magnesium on the gallium site with added hydrogen near the interface of a-SiO2 on a-InGaZnO4, 2.7 Å into the amorphous InGaZnO4 from interface 1 / TASK (remark: one site in one model; shallow levels aren't counted) / stable charge across the gap of amorphous InGaZnO4 0.00 e